DFT results

C7H7ClN2 (P-1) by r²SCAN+rVV10 shifted to the HSE06 gap -> onset of direct absorption at 1 per μm 4.63 eV, calculated onset above band gap 0.16 eV, onset of direct absorption at 10 per μm 4.64 eV, direct absorption at 589 nm 0.00 per μm, efficiency of an ideal solar cell 0.5 μm thick by direct absorption 0.0 %
InZnTi2 (No. 139) by r²SCAN -> interband ε2 (0.5 eV) 22, interband ε2 (0.75 eV) 24, interband ε2 (1 eV) 28, interband ε2 (1.25 eV) 29, interband ε2 (1.5 eV) 24, interband ε2 (2 eV) 18